DFT results

[r2SCAN] Mo(Ta) Σ3 (111)/[1-10] symmetric tilt grain boundary, bcc Mo host with Ta at the boundary, substituting for Mo 3.8 Å from the boundary plane, one solute atom per 0.69 nm² (remark: this method missed its lab check): impurity segregation energy with respect to the substitutional position in bulk Mo (negative = attractive) = 0.13 eV